DFT results

compound	symmetry	system	theory	DOS within ~0.2 eV of E$_F$ [states/eV per atom]
Se4 Te2 Ti1 W2	P3m1	on the lattice of W2CrSe4Te2	r2SCAN	0.415
As1 Ga3 Sb2	P3m1	at 4 GPa	r2SCAN	0.016